Calculated properties

formula  system  theory  remark  C_Q(¹⁷O) [MHz]
amorphous InGaZnO4 of low density (5.24 g/cm³)  O atom (bonded to 1 Ga and 2 Zn; 3.36 Å from the defect) at an O vacancy holding two H (charge +2; as one H on metal and a hydroxyl; the missing O was bonded to 2 Ga and 1 Zn; nearest metals Ga at 1.7 Å, Ga at 1.9 Å, In at 4.0 Å, Ga at 4.0 Å and Zn at 4.2 Å)  LAK on r²SCAN geometries  such values missed their lab check; a learned potential made the glass  3.91